r²SCAN+rVV10 predicts that a gain peak (mostly the O-H stretch of weakly hydrogen-bonded OH bonded to two Zr) in the infrared difference spectrum (after less before, reacting groups only, field normal to the surface, 20 cm-1 line width) of the step O-H* + HfCl4 → O-HfCl3* + HCl on hydroxylated monoclinic ZrO2(-111), with 4.5 bridging OH per nm² (1.3 nm² cell) (remark: such values missed their lab check in r2SCAN+rVV10; the product may have lower forms) has a harmonic wavenumber of 3669 cm-1.
HSE06 at r²SCAN's lattice predicts that the nitrogen-carbon pair (N<sub>O</sub>–C<sub>O</sub>) in monoclinic HfO<sub>2</sub> (charge +1, at a 3-fold site of O, C1 symmetry, local vibrational mode: the only one, mainly a stretch of N-C) (remark: its lab check passed, but had no case like this) has a harmonic wavenumber of 1513 cm-1.
GGA-PBEsol predicts that the band of the C-H stretch of CH3 bonded to N (mixed with the antisymmetric C-H stretch of CH3 bonded to N; the 2nd highest in wavenumber of 3 such; one mode per cell) at the reacting site after the step N-H* + Hf(NMe2)4 → N-Hf(NMe2)3* + HNMe2 on AlN(10-10) surface with each top-layer Al capped by one NH<sub>2</sub> and each top-layer N by one H (0.9 nm² per periodic cell) (remark: the product may have lower forms) has a harmonic wavenumber of 2880 cm-1.
rev-vdW-DF2 predicts that the band of the skeletal bend at C bonded to three C and Hf (mixed with the C-C stretch of CH3 bonded to C; 4 modes per cell) at the reacting site after the step O-H* + Hf(MeCp)2Me(OMe) → O-Hf(MeCp)2(OMe)* + CH4 on α-cristobalite SiO2(101) with 4.9 single silanols per nm² (1.6 nm² cell) (remark: such values missed their lab check in r2SCAN+rVV10; the product may have lower forms) has a harmonic wavenumber (intensity-weighted mean) of 614 cm-1.
HSE06 at r²SCAN's lattice predicts that the hydrogen-yttrium pair (H<sub>i</sub>–Y<sub>Zr</sub>) in hafnium zirconium oxide HfZrO<sub>4</sub> [Pc] (polar orthorhombic phase, Hf and Zr in alternate (001) planes, charge -2, C1 symmetry, local vibrational mode: the highest of 3) has a harmonic wavenumber (96-site cell, one k-point) of 1454 cm-1.
rev-vdW-DF2 predicts that the band of the Si-N stretch of NH2 bonded to Si (mixed with the motion of the slab's own bonds; one mode per cell) at the reacting site before the step Mo(CO)6 → Mo(CO)5* + CO on β-Si<sub>3</sub>N<sub>4</sub>(0001) surface terminated with 6.0 NH<sub>2</sub> and 6.0 NH per nm² (1.5 nm² per periodic cell) (remark: such values missed their lab check in r2SCAN+rVV10) has a harmonic wavenumber of 813 cm-1.
rev-vdW-DF2 predicts that the band of the antisymmetric stretch of H bonded to B and Si (mixed with the symmetric stretch of H bonded to B and Si; one mode per cell) at the reacting site after the step B2H6(g) → BH3* + BH3(g) (at the two atoms of one dimer (bare Si and bare Ge)) on otherwise H-covered Si(001)-2×1 (2.4 nm² cell) (remark: the product may have lower forms) has a harmonic wavenumber of 1348 cm-1.
r²SCAN+rVV10 gives the band of the symmetric Ge-H stretch of GeH3 bonded to Si (one mode per cell) at the reacting site after the step GeH4(g) → GeH3* + H* (at the two atoms of one dimer (bare Si and bare Si)) on clean Si0.75Ge0.25(001)-2×1 (2.4 nm² per periodic cell) (remark: the product may have lower forms) a harmonic wavenumber of 2107 cm-1, an anharmonic wavenumber (Morse estimate) of 2028 cm-1 and a harmonic wavenumber with D in place of H of 1495 cm-1.
r2SCAN meta-GGA gives the vacancy-boron pair (Vac<sub>N</sub>–B<sub>Si</sub>) in Si<sub>2</sub>N<sub>2</sub>O [Cmc2<sub>1</sub>] (charge 0, C1 symmetry, local vibrational mode: the highest of 2, mainly a stretch of O-B) (remark: its lab check passed, but had no case like this; may lie within the host's longitudinal optical band) a harmonic wavenumber of 1241 cm-1, a harmonic wavenumber (¹⁰B in place of ¹¹B at the defect's B) of 1273 cm-1 and a harmonic wavenumber (¹⁸O in place of ¹⁶O at an O 1.38 Å from the defect's B) of 1226 cm-1.
PBEsol at r²SCAN's lattice gives the hydrogen-chlorine pair (H<sub>i</sub>–Cl<sub>C</sub>) in 4H-SiC (4H polytype, charge +2, Cs symmetry, local vibrational mode: the 3rd highest of 3, a bend or wag of H across its bond to Si) (remark: the structure may be metastable in r2SCAN) a harmonic wavenumber of 1228 cm-1.
r²SCAN+rVV10 gives the band of the bend of OH bonded to two Al (the 4th highest in wavenumber of 4 such; 4 modes per cell) at the reacting site before the step O-H* + O-MoF5* → (O)2MoF4* + HF (earlier: MoF6 binds at O-H and loses F as HF) on (0001)-oriented α-Al<sub>2</sub>O<sub>3</sub> with a hydroxylated surface (15.3 bridging OH sites/nm²) (1.4 nm² per periodic cell) (remark: such values missed their lab check in r2SCAN+rVV10; less sure, as it couples to atoms that were held) a harmonic wavenumber (intensity-weighted mean) of 678 cm-1.
r2SCAN meta-GGA predicts that the silicon-aluminum pair (Si<sub>Ga</sub>–Al<sub>Ga</sub>) in indium gallium zinc oxide InGaZnO<sub>4</sub> [P2/m] (Ga and Zn ordered in rows, charge +1, C1 but nearly Cs symmetry, local vibrational mode: the 2nd highest of 6) (remark: its lab check passed, but had no case like this) has a harmonic wavenumber of 853 cm-1 and a harmonic wavenumber (³⁰Si in place of ²⁸Si at the defect's Si) of 841 cm-1.